DFT results

Calculations on a (100) slab of TiNb₇ (I4/mmm, no. 139) (slab thickness = 4.6 Å) with r2SCAN (remark: doubtful) yield a DOS near EF (about ±0.2 eV) of 1.254 states/eV per atom.
Calculations on LaPtAs (P6̄m2, no. 187) with HSE06 yield a DOS near EF (about ±0.2 eV) of 0.229 states/eV per atom and an average electron speed at the Fermi level of 4.612 10⁵ m/s.
With r²SCAN+rVV10, we obtain for MoCo3Si5 (P3m1) a DOS near EF (about ±0.2 eV) of 0.208 states/eV per atom.
With r²SCAN+D3(BJ)-ATM+SOC, we obtain for ZrNb3N4 (P-6m2) a DOS near EF (about ±0.2 eV) of 0.218 states/eV per atom.
With r2SCAN, we obtain for a (101̄1) slab of hexagonal Fe₃Ge (slab thickness = 12.0 Å) a DOS near EF (about ±0.2 eV) of 0.581 states/eV per atom, a spin polarization around the Fermi energy of -30.65 % and a highest spin moment of any atom of 2.965 μ_B.
With PBEsol+SOC, we obtain for a 2D sheet of Zr₃VS₈ (R3̄m, no. 166) (2-layer-thick film) a DOS near EF (about ±0.2 eV) of 0.386 states/eV per atom, a highest spin moment of any atom of 1.008 μ_B and a largest magnitude of the atomic orbital moment μL of 0.026 μ_B.
Calculations on the (110) surface of Hf4Zr3Ti (Pmn21) (10.6 Å film) with MVS yield a DOS near EF (about ±0.2 eV) of 1.167 states/eV per atom.
Calculations on a (101) slab of MnPt₄Ni₅ (P4/m, no. 83) (slab thickness = 9.2 Å) with EV93 yield a DOS near EF (about ±0.2 eV) of 1.206 states/eV per atom, a spin polarization around the Fermi energy of -57.12 % and a highest spin moment of any atom of 3.737 μ_B.